* m-zirconium(IV) oxide, (C_O + Sc_Zr) complex, charge 0, spin 1/2, on the O site with 3 Zr at a mean 2.09 Å, about C1 symmetry, nucleus: O with 1 C at 1.41 Å, 1 Sc at 2.12 Å and 2 Zr at 2.14 to 2.76 Å, 1.41 Å from the atom with the most spin: DD-PBE0 on HSE06 geometries (remark: this charge is never the stable one) isotropic ¹⁷O HFCC -7.25 MHz, axial component of the ¹⁷O hyperfine tensor, (A∥ − A_iso)/2 -15.1 MHz, CQ(¹⁷O) -7.69 MHz, atomic spin population (Voronoi partitioning) 0.091 electrons
* theta-aluminum(III) oxide, (H_i + H_i) complex, charge +1, spin 1/2, about C1 symmetry, nucleus: O with 3 Al at 1.78 to 1.92 Å, 2.19 Å from the atom with the most spin: DD-PBE0 on HSE06 geometries (remark: this charge is never the stable one) isotropic ¹⁷O HFCC -39.6 MHz, axial component of the ¹⁷O hyperfine tensor, (A∥ − A_iso)/2 -7.19 MHz, CQ(¹⁷O) 2.97 MHz, atomic spin population (Voronoi partitioning) 0.040 electrons
* monoclinic hafnium(IV) oxide (P2_1/c), (Nb_Hf + Sn_Hf) complex, charge 0, spin 1/2, about C1 symmetry, nucleus: O with 3 Hf at 2.14 to 2.25 Å and 1 Sn at 2.21 Å, 4.0 Å from the atom with the most spin: DD-PBE0 on HSE06 geometries isotropic ¹⁷O HFCC -5.17 MHz, axial component of the ¹⁷O hyperfine tensor, (A∥ − A_iso)/2 -0.78 MHz, CQ(¹⁷O) -2.06 MHz, atomic spin population (Voronoi partitioning) 0.005 electrons